First-principles data

* Y-Fe-In compound Y3FeIn5 [P-62m]: LDA (remark: not the ground state; doubtful: it includes the strain energy of another functional's geometry) formation enthalpy -0.5 eV/atom
* rubidium iridium sulfide (RbIrS2) [P-3m1]: r2SCAN formation enthalpy -0.8 eV/atom
* C6H23N3NiO7S [P-1]: rVV10 formation enthalpy -0.6 eV/atom
* chromium nickel germanide (Cr2NiGe) [P4/mmm]: RPA@PBEsol (remark: doubtful: it includes the strain energy of another functional's geometry) formation enthalpy 0.0 eV/atom
* Ta-Nb-Mo compound TaNb2Mo8 [C2/m]: SevenNet-l3i5 (machine-learned potential) formation enthalpy -0.1 eV/atom
* Ti-Ni compound Ti2Ni [I4/mcm]: SCAN (remark: doubtful: it includes the strain energy of another functional's geometry) formation enthalpy -0.3 eV/atom; vs measured: Ti2Ni (Fd-3m): formation enthalpy -20 kcal/mol (298 K)
* GaAl3SbPAs2 [Imm2], 100% unlike-species pairs, Imm2 ordering: AM05 (remark: doubtful: it includes the strain energy of another functional's geometry) formation enthalpy -0.3 eV/atom
* cobalt nickel lead germanide (CoNi3PbGe) [P3m1]: r2SCAN (remark: doubtful: it includes the strain energy of another functional's geometry) formation enthalpy 0.1 eV/atom
* Ti4ReCo [Cmmm]: PBEsol formation enthalpy -0.3 eV/atom
* iron arsenide (Fe3As) [Pm-3n]: PBEsol formation enthalpy -0.1 eV/atom
* Ti-Ni-Cu compound TiNiCu2 [P4/nmm]: PBEsol formation enthalpy -0.2 eV/atom
* lanthanum ruthenium cobalt silicide (LaRuCoSi2) [I-4m2]: TPSS (remark: doubtful: it includes the strain energy of another functional's geometry) formation enthalpy -0.8 eV/atom